Simulation summary

compound; space group; system; method; remark; result
hexagonal Nb3AsTe3; P6_3/m, no. 176; r2SCAN structure; r2SCAN with spin–orbit coupling; -; mean Fermi velocity v_F 2.71 ×10⁵ m/s
bare ruthenium(0001); -; "reaction Hf(MeCp)2Me(OMe) → C14H19HfO* + H* (by C-H scission; Hf(MeCp)2Me(OMe) = methoxo(methyl)bis(methylcyclopentadienyl)hafnium) at a full inhibitor layer of acetylacetone (enol) (bound by Hacac → C5H7O2* + ½ H2; 2.5 per nm²), less one molecule per cell,, 1.57 nm² cell"; r2SCAN+rVV10; -; "QTAIM charge of the reacting Ru atom at the transition state 0.09 e; QTAIM charge of the reacting C atom at the transition state -0.25 e; QTAIM charge of the reacting H atom at the transition state -0.02 e"
reaction Al(N(CH3)2)(acac)* → Al(N(CH3)2)* + acac* on Al-terminated θ-CuAl2(001); -; acac: acetylacetonate; RPBE//rev-vdW-DF2; DFT didn't follow the whole path; transition-state energy relative to the adsorbed reactant 1.21 eV
vitreous Al2O3; -; reaction Al-O + NH3 → Al-NH2 + H-O of one molecule with one Al-O bond, at one 1.91 Å bond picked as typical, with the attacked Al bonded to 5 O, and the leaving O to 4 Al at angles of 91°, 92° and 156° to the bond, with the molecule beside it, before it reacts; r2SCAN+rVV10; "a learned potential made the glass; other bonds change too; the starting state may be no true minimum"; "QTAIM charge of the attacked Al center 2.50 e; atoms-in-molecules (AIM) net charge of the leaving oxygen -1.68 e; Bader charge of the nitrogen from the molecule -1.32 e; transferred-H Bader charge 0.46 e"
fifth transition state in the aqueous cleavage of the Si-O bond of Si(NH2)3-OSiH3 (a cluster model of silicon oxynitride) by HF with H3O⁺; -; "3 further explicit waters, etchant at 1 mol/L, its parts already together, associative path; at this point: H transfer"; B3LYP-D4/C-PCM; -; "Si(central)–O(leaving) bond length 1.834 Å; magnitude of the imaginary vibrational frequency 511 cm-1"
a free-standing (110) film of 8 cation layers cut from polar orthorhombic (Pca21) HfO2; -; polar axis c, with 2 × (O replaced by 2 F) on each face per 36 Å² cell; r2SCAN+rVV10; not checked against measurements; "avg. bond length (cation layer no. 1 from the surface, top/bottom avg.) 2.045 Å; avg. bond length (cation layer no. 2 from the surface, top/bottom avg.) 2.111 Å; avg. bond length (cation layer no. 3 from the surface, top/bottom avg.) 2.125 Å; avg. bond length (cation layer no. 4 from the surface, top/bottom avg.) 2.126 Å"
gaseous GaMe2(PMe3); -; name: dimethyl(trimethylphosphine)gallium; ωB97M-V//ωB97X-D3(BJ); not checked against measurements; electron affinity (adiabatic) 0.47 eV
Si(NiPr2) + H channel of gas-phase SiH(NiPr2) dissociation; -; -; r2SCAN-D4//ωB97X-D3(BJ); not checked against measurements; bond dissociation energy D_0 3.07 eV
bare GaN(10-10); -; reaction SiMe3(NMe2) → SiMe3* + NMe2* (dissociative adsorption), 0.99 nm² cell; r2SCAN+rVV10; -; "q_B(reacting Ga, TS) 1.67 e; q_B(reacting Si, TS) 2.90 e"
(100) orthorhombic Rh2Si surface; Pnma, no. 62; outer planes as cut: Rh/Rh/Rh/Rh at depths of 0.0/0.7/1.0/1.7 Å, axes: 5.5 × 3.9 × 7.4 Å; optB88-vdW//rev-vdW-DF2; not checked against measurements; workfunction 4.67 eV
cubic CoSi2; Fm-3m, no. 225; Si_Co–Co_i defect pair, lowest such form found; PBEsol + dilute-defect thermodynamics; not checked against measurements; "apparent activation energy of defect formation at 300 °C in the perfectly stoichiometric compound 1.28 eV; apparent activation energy of defect formation at 300 °C for a 0.2 at.% Co excess 1.57 eV; apparent activation energy of defect formation at 300 °C for a 0.2 at.% Si excess 1.10 eV"
amorphous-phase Ga2O3; -; "O atom (bonded to 4 Ga; 2.38 Å from the defect) at an O vacancy holding two H (charge +2; as one H on metal and a hydroxyl; the missing O was bonded to 3 Ga; nearest metals Ga at 1.8 Å, Ga at 1.9 Å, Ga at 2.2 Å, Ga at 2.8 Å and Ga at 2.9 Å)"; HSE06 on r2SCAN geometries; "such values missed their lab check; a learned potential made the glass"; ¹⁷O quadrupole coupling C_Q (eQV_zz/h) 3.92 MHz
Al; Fm-3m; N migration by the interstitial mechanism, under 1 bar of N2, as if the solution stayed dilute and no compound formed; RPBE + harmonic transition-state theory on rescaled r2SCAN geometries and vibrations; the same calculation in r2SCAN missed its lab check on diffusivities; log10 P (permeability in atoms/m/s, T = 800 °C) 15.9
a-InGaZnO4 (cooling rate 3 K/ps); -; "O atom (neighbours Ga at 1.87 Å (which has 4 O), Zn at 2.00 Å (4 O), Zn at 2.13 Å (4 O), In at 2.22 Å (6 O); 2.42 Å from the defect) at interstitial H (charge -1; as H on metal; nearest metals Zn at 1.7 Å, Zn at 1.9 Å, In at 2.2 Å, Ga at 2.7 Å and Ga at 3.1 Å)"; LAK ΔSCF on r2SCAN geometries; "not checked against measurements; a learned potential made the glass; usually not the lowest form at this charge; includes a lasting rearrangement of the glass; without the cell's charged background, about 0.2 eV higher per unit of positive charge"; XPS chemical shift ΔE_b of the O 1s level relative to its mean in the defect-free film -0.05 eV
In-Ga-Zn oxide (amorphous, 1:3:6 metal atomic ratio); -; Zn atom (bonded to 3 O at 1.85 to 1.93 Å), defect-free, quenched sample 2; LAK on r2SCAN geometries; "such values missed their lab check; a learned potential made the glass"; ⁶⁷Zn C_Q 56.0 MHz
gas-phase reaction BCl2(OEt) → BHCl2 + MeCHO; -; -; PBE0-D3(BJ); not checked against measurements; "single-step enthalpy barrier at 298 K 230.1 kJ/mol; ΔS^‡ for one step at 298 K, 1 bar -2 J/(mol K)"
a-In-Ga-O (cation ratio In:Ga = 1:1); -; "O atom (neighbours Ga at 1.84 Å (which has 4 O), Ga at 1.85 Å (4 O), In at 2.39 Å (4 O); 3.16 Å from the defect) at an O vacancy holding one H (charge -1; as H on metal; the missing O was bonded to 3 In; nearest metals In at 1.6 Å, In at 2.1 Å, Ga at 3.1 Å, In at 3.5 Å and In at 3.6 Å)"; r²SCAN; "not checked against measurements; a learned potential made the glass; it may ionize in a larger cell; metals trap two of the electrons, and in HSE06 such forms are almost never as stable as charge +1; without the cell's charged background, about 0.2 eV higher per unit of positive charge; with the core hole its sign may differ"; "O 1s binding energy shift in the initial-state approximation, relative to the O mean in the pristine film 0.02 eV; change in the atom's initial-state O 1s binding energy on introducing the defect -0.52 eV"
Zr; P63/mmc; Ti migration by the vacancy mechanism, on Zr's site, paired with a vacancy of Zr; optB86b-vdW on r2SCAN geometries; -; Ti magnetic moment at the saddle point 0.0 μ_B
aqueous oxidation of the Si-H bond of SiH(SiH3)2-H (a cluster model of silicon) by H2O2 with HCl; -; 3 further explicit waters, etchant at 1 mol/L, its parts already together, one-step oxidation; ωB97M-V/SMD//B3LYP-D4; "this method missed its lab check; probably too high, as this functional overestimates saddles with a long O-O bond"; electronic energy of the transition state relative to the separated reactants (Si-O forms, H-O forms, Si-H breaks, O-O breaks and H transfer) 97.8 kJ/mol
(01-12) rhombohedral LiNbO3 surface; R3c, no. 161; LiNbO3-type structure, 18.7 Å slab, relaxed in the 1×1 cell, cut between atomic planes 0.98 Å apart, with Li outermost on one side and O on the other; r²SCAN; "may depend on the slab's thickness; may be a surface state"; "ionization potential of the Li-terminated surface 5.68 eV; ionization potential of the O-terminated surface 6.52 eV"
fragmentation of gaseous As(SiH3)2 into As(SiH3) and SiH3⁻ upon electron capture; -; -; PBE0-D3(BJ)//ωB97X-D3(BJ); not checked against measurements; reaction threshold energy from thermochemistry at 0 K 1.35 eV
gaseous Sn(iPr); -; name: isopropyltin; ωB97X-D3(BJ); -; "Hirshfeld charge of the tin atom 0.18 e; total Hirshfeld charge of the CH(CH₃)₂ moiety -0.18 e; Hirshfeld spin density on Sn 0.91; Hirshfeld spin population on the isopropyl ligand 0.09"
Si(100)-(2×1) fully terminated by H–Si–Si–OH dimers, all oriented the same way along the row; -; reaction O-H* + ZrCl4 → O-ZrCl3* + HCl (first ligand exchange), 1.18 nm² cell; HSE06-D3(BJ)//r2SCAN+rVV10; r2SCAN+rVV10 missed its lab check on barriers; "energy barrier relative to the adsorbed reactants 0.71 eV; transition-state energy relative to the separated reactants -0.66 eV; E(TS) − E(adsorbed products) 0.14 eV; overall activation energy (maximum energy increase from any state to any later state, including desorption) 0.72 eV"
the reaction MoCp(CO)2(NO)* → MoCp(CO)(NO)* + CO* on Mo(110); -; -; harmonic transition-state theory on r2SCAN+rVV10//rev-vdW-DF2; "the same calculation in rev-vdW-DF2 missed its lab check on barriers; it probably has a faster way to split"; "log₁₀ of the forward rate constant k_f (s⁻¹) at 200 °C 7.6; log₁₀ of the forward rate constant k_f (s⁻¹) at 300 °C 8.6; log₁₀ of the forward rate constant k_f (s⁻¹) at 400 °C 9.3; base-10 logarithm of the per-site reverse rate constant in s⁻¹ at 300 °C and unit coverages 6.0; log10 of the reaction probability per incident gas molecule at 300 °C 0.0"
gaseous SiHEt2; -; name: diethylhydridosilicon; ωB97M-V//ωB97X-D3(BJ); not checked against measurements; "vertical ionization potential 7.34 eV; IE_ad 6.35 eV; EA_v 0.50 eV; first VDE of the corresponding monoanion 1.58 eV"
Pb-substituted m-phase HfO2 (P21/c) with a Pb cation fraction of 9.38% and a compensating O-vacancy fraction of 4.69%; -; stress-free, one quasi-random Hf29Pb3O61 cell; HSE; not checked against measurements; "shortest cell edge in the pseudocubic setting 5.106 Å; intermediate pseudocubic lattice constant 5.223 Å; longest pseudocubic lattice parameter 5.327 Å"
cleavage of the Si–C bond in SiF3-CH3, a molecular model of low-k organosilicate glass, by aqueous HF; -; 6 further explicit waters, etchant at 1 mol/L, associative path; r2SCAN-D4/SMD//B3LYP-D4; this method missed its lab check; "relative Gibbs energy of the pre-reactive complex (25 °C, separated reactants as zero) 27.1 kJ/mol; relative Gibbs energy of TS1 (Si-F bond forming and H transfer, 25 °C, separated reactants taken as zero) 38.2 kJ/mol; relative Gibbs energy of intermediate 1 (adduct, 25 °C, separated reactants = 0) 9.1 kJ/mol; ΔG‡(TS2) with respect to the separated reactants for Si–O bond formation at 25 °C 55.8 kJ/mol; ΔG(IM2) relative to isolated reactants (adduct, T = 25 °C) 38.3 kJ/mol; Gibbs energy of the third transition state relative to the separated reactants (Si-C breaks and H transfer, 25 °C) 128.7 kJ/mol"
gas-phase reaction SnMe3(OEt) → SnMe3(OH) + C2H4; -; -; CCSD(T)//PBE0-D3(BJ); not checked against measurements; single-step enthalpy barrier at 298 K 256.9 kJ/mol
Cl on the Si site at the (131) twin boundary in C54 TiSi2; -; most stable site, one solute atom per 0.73 nm², with a the shortest axis and c the longest; r²SCAN; -; "shortest Cl-Ti distance from the solute 2.44 Å; shortest Cl-Si distance from the solute 2.74 Å; Bader charge of the Cl solute -0.78 e; chlorine solute atomic volume from Voronoi analysis 15.7 Å^3"
amorphous SiO2 with one OH group to six Si (modelled as Si36O75H6); -; reaction Si-OH + HCl → Si-Cl + H2O of one molecule with one Si-OH bond, at the bond with the lowest transition state found; r2SCAN+rVV10; "barely checked against measurements; the glass is a bond-switching model; probably about 0.2 eV too low, to judge by coupled cluster on molecules"; E_act with respect to the molecule's most favorable state next to the bond 0.91 eV
the gas-phase dissociative electron attachment e⁻ + SnH(vinyl) → Sn(vinyl) + H⁻; -; -; B2GP-PLYP-D3(BJ)//ωB97X-D3(BJ); not checked against measurements; reaction threshold energy from thermochemistry at 0 K 2.02 eV
a-Ga-Zn-O (cation ratio Ga:Zn = 1:5); -; "Ga atom (neighbours O at 1.81, 1.84, 1.87 and 1.89 Å; nearest metal Zn at 2.84 Å; 4.74 Å from the defect) at an O vacancy (charge +1; the missing O was bonded to 1 Ga and 2 Zn; nearest metals Zn at 1.5 Å, Zn at 1.8 Å, Ga at 2.9 Å, Zn at 3.0 Å and Zn at 3.5 Å)"; LAK on r2SCAN geometries; "a learned potential made the glass; it may ionize in a larger cell; this form is never the stable one in HSE06"; "s-projected atomic spin population (PAW sphere) 0.004 electrons; p spin population ρ_p inside the atom's PAW sphere 0.003 electrons; d component of the site-projected spin magnetisation (PAW sphere) 0.001 electrons"